First-principles data

CaTaIr in P4/nmm was studied in PBEsol, where its (ρλ)_ab equals 11.02 10⁻¹⁶ Ω m², its ρ0 × λ (∥ c) equals 66.14 10⁻¹⁶ Ω m², its VRH Poisson's ratio equals 0.314, its polycrystalline longitudinal elastic wave velocity vl equals 3.743 km/s, its transverse wave speed cT in a polycrystalline solid equals 1.950 km/s and its θD^el equals 228.5 K. Within PBEsol, SrMgZn2Ge2 in P-3m1 is found to have a (ρλ)_ab of 23.39 10⁻¹⁶ Ω m², a ρ0 × λ (∥ c) of 48.78 10⁻¹⁶ Ω m², a VRH Poisson's ratio of 0.272, a polycrystalline longitudinal elastic wave velocity vl of 4.244 km/s, a transverse wave speed cT in a polycrystalline solid of 2.376 km/s and a θD^el of 289.3 K. Within PBEsol, Hf2InS in R3m (on the lattice of Ti2InS) is found to have a (ρλ)_ab of 11.72 10⁻¹⁶ Ω m² and a ρ0 × λ (∥ c) of 34.30 10⁻¹⁶ Ω m². Within PBEsol, YHf2Rh3 in P4/mmm is found to have a (ρλ)_ab of 9.337 10⁻¹⁶ Ω m², a ρ0 × λ (∥ c) of 11.05 10⁻¹⁶ Ω m², a VRH Poisson's ratio of 0.375, a polycrystalline longitudinal elastic wave velocity vl of 4.178 km/s, a transverse wave speed cT in a polycrystalline solid of 1.869 km/s and a θD^el of 240.3 K. Within r²SCAN, TiAu2Sn in P4/mmm is found to have a (ρλ)_ab of 13.90 10⁻¹⁶ Ω m² and a ρ0 × λ (∥ c) of 9.477 10⁻¹⁶ Ω m². Within PBEsol, Cu2SnSb in R3m is found to have a (ρλ)_ab of 9.559 10⁻¹⁶ Ω m² and a ρ0 × λ (∥ c) of 8.335 10⁻¹⁶ Ω m². Mo2Ru in I4/mmm was studied in r²SCAN, where its (ρλ)_ab equals 4.516 10⁻¹⁶ Ω m² and its ρ0 × λ (∥ c) equals 6.636 10⁻¹⁶ Ω m². Within PBEsol, VAu3 in P4/mmm (on the lattice of NbAu3) is found to have a (ρλ)_ab of 7.178 10⁻¹⁶ Ω m² and a ρ0 × λ (∥ c) of 12.62 10⁻¹⁶ Ω m². LuScSe2 in R3m was studied in PBEsol, where its (ρλ)_ab equals 35.72 10⁻¹⁶ Ω m², its ρ0 × λ (∥ c) equals 47.60 10⁻¹⁶ Ω m², its VRH Poisson's ratio equals 0.262, its polycrystalline longitudinal elastic wave velocity vl equals 4.574 km/s, its transverse wave speed cT in a polycrystalline solid equals 2.598 km/s and its θD^el equals 313.4 K. CaCu2Zn2B in P4/mmm was studied in PBEsol, where its (ρλ)_ab equals 12.71 10⁻¹⁶ Ω m², its ρ0 × λ (∥ c) equals 32.93 10⁻¹⁶ Ω m², its VRH Poisson's ratio equals 0.276, its polycrystalline longitudinal elastic wave velocity vl equals 5.365 km/s, its transverse wave speed cT in a polycrystalline solid equals 2.985 km/s and its θD^el equals 404.0 K. MgAu3 in I4/mmm (on the lattice of TiAu3) was studied in r²SCAN, where its (ρλ)_ab equals 9.305 10⁻¹⁶ Ω m² and its ρ0 × λ (∥ c) equals 8.803 10⁻¹⁶ Ω m². Within r²SCAN, Au2CuSn in P4/mmm is found to have a (ρλ)_ab of 9.557 10⁻¹⁶ Ω m² and a ρ0 × λ (∥ c) of 8.984 10⁻¹⁶ Ω m².